Calculated properties

the gas-phase silylation Hf(N(CH3)2)4 + SiHCl3 → Hf(N(CH3)2)3(SiCl3) + HN(CH3)2; ωB97X-D3(BJ); Hf-N distance (reacting bond in the first reactant) 2.05 Å; Hf-N Mayer bond order (reacting bond in the first reactant) 1.04; Hirshfeld charge on the Hf in the first reactant 0.70 e; H-Si distance (reacting bond in the second reactant) 1.47 Å; H-Si Mayer bond order (reacting bond in the second reactant) 0.94
product complex of the gas-phase ligand exchange Hf(N(CH3)2)4 + SiH2Cl2 → Hf(N(CH3)2)3Cl + SiH2ClN(CH3)2, S = 0; ωB97X-D3(BJ); Hf-N distance (bond that the reaction breaks) 2.42 Å; Hf-N Mayer bond order (bond that the reaction breaks) 0.37; Si-Cl distance (bond that the reaction breaks) 4.13 Å; Si-Cl Mayer bond order (bond that the reaction breaks) 0.00; Hf-Cl distance (bond that the reaction forms) 2.39 Å; Hf-Cl Mayer bond order (bond that the reaction forms) 1.07
gaseous Hf(NHtBu)(OMe)3, name: (tert-butylamido)trimethoxohafnium; ωB97X-D3(BJ); Hf-N distance 2.052 Å; shortest Hf-O distance (center to ligand) 1.929 Å; longest Hf-O distance (center to ligand) 1.939 Å; smallest N-Hf-O angle 104 degrees; largest N-Hf-O angle 111 degrees; smallest O-Hf-O angle 109 degrees